Calculated properties

r²SCAN gives the hexagonal MgTa2N3 (21-30) surface (space group P63/mcm, hexagonal) a work function φ of 3.40 eV.